First-principles data

| formula | space group | case | method | remark | result |
|---|---|---|---|---|---|
| silicon (100)-(2×1) with a single hydrogen on each dimer atom, after adsorbing 3.4 HCl per square nanometre | - | removal of one surface atom as SiCl2(g), 1.18 nm^2 surface supercell | RPBE//r2SCAN+rVV10 | not checked against measurements; a rebuilt layer, which a real surface needn't reach; an upper bound | removal energy (at the easiest site found, with any ligands taken from the surface) 1.20 eV |
| reaction Al(CH3)* → Al* + CH3* on Al-terminated Al3Ti(110) | - | - | r2SCAN+rVV10//rev-vdW-DF2 | the same calculation in rev-vdW-DF2 missed its lab check | activation barrier from the adsorbed reactant 1.27 eV |
| SiO2(101) (α-cristobalite, single SiOH: 4.9 nm⁻²) | - | C atom (in C12H31AlN3; bonded to 3 H and C; 1.6 Å above the adsorbate-free surface's top heavy atom; one of 3 alike) of reacted Al(NEt2)3 (turned into C12H31AlN3 (with H from the slab, on O)), surface concentration Γ = 0.61 nm⁻² | HSE06 ΔSCF on r2SCAN+rVV10 geometries | not checked against measurements; other products may be lower | core-level C 1s binding-energy shift (relative to C bonded to 3 H and C in gaseous Al(NEt2)3) -0.06 eV |
| Ag | Fm-3m | interstitial H | RPBE + defect scattering theory | - | residual resistivity in the dilute limit 2.31 μΩ cm per at.% |
| SiI3N(C(CH3)(NCH(CH3)2))(CH(CH3)2)* → iPr-amd* + SiI3* on the Ni-terminated δ-Ni2Si(100) surface (axes b < a < c) | - | iPr-amd: N,N'-diisopropylacetamidinate | harmonic transition-state theory on r2SCAN+rVV10//rev-vdW-DF2 | the same calculation in rev-vdW-DF2 missed its lab check on barriers; the path may rise further; only an estimate, as no saddle converged; further bonds break past the saddle | log10 of the backward rate constant in s⁻¹ (300 °C, per site at unit coverages) -7.6; log10 of the reaction probability per collision from the gas (300 °C) 0.0 |
| W(110) (clean surface) | - | surface W atom (bonded to 10 W, and to N of the adsorbate; level with the adsorbate-free surface's top heavy atom) beside the adsorbed product of the step aniline → NHPh* + H* (aniline dissociates at a bond to H), surface concentration Γ = 0.88 nm⁻² | r2SCAN on r2SCAN+rVV10 geometries | the product may have lower forms | Bader charge of W (ground state) 0.29 e; Bader charge of W (with the core hole, counting its charge) -0.28 e |
| atomic H adsorbed on Rh(111) precovered with 2.5 (EtCp) per nm² | - | 1.57 nm² cell | r2SCAN+rVV10//rev-vdW-DF2 | the same calculation in rev-vdW-DF2 missed its lab check on clean surfaces; the slab's lower magnetic state isn't used; the clean surface's cell may differ in width | change in adsorption energy from the clean surface (positive if weaker) 0.11 eV |
| WAl4 | Cm | r2SCAN structure, axes c < a < b | LAK + Boltzmann transport with a constant mean free path | the same calculation in r2SCAN missed its lab check; the mean Hall coefficient's sign depends on the scattering that is assumed; so anisotropic that a polycrystal's value can lie far from the mean | ordinary weak-field Hall coefficient at 295 K (negative if electron-like) (averaged over directions) 3.98 ×10⁻¹⁰ m³/C |